r2SCAN predicts that Pd6PtBi2 (C2/m) has a real part ε_1 of the complex permittivity for 633 nm light of -6.5 and an ε_2 at 633 nm of 22.
r2SCAN gives Zr3Mn2Au (P4/mmm) an average on-site plus induced spin moment μ_s per Mn of 2.35 Bohr magnetons.
r2SCAN gives CsCoRuP2 (I-4m2) a formation energy per atom of -0.67 eV/atom.
HSE06 gives K2CeSbSe4 (P2/m) a calculated bandgap energy of 1.92 eV.